Calculated properties

Q: What does LDA give for trigonal Au1 Pt1 Sb2 in P-3m1?
A: The average volume per atom is 21.9 Å³ per atom.

Q: What does SevenNet-l3i5 (machine-learned potential) give for hexagonal Ir3 Ni3 W2 in P-6m2?
A: The polycrystalline shear modulus in the Voigt-Reuss-Hill approximation is 102.4 GPa, the Young's modulus (Voigt–Reuss–Hill average) is 276.8 GPa, the elastic constant C11 is 468.9 GPa, the elastic constant C12 is 241.3 GPa, the elastic constant C13 is 219.2 GPa and the elastic constant C33 is 512.1 GPa.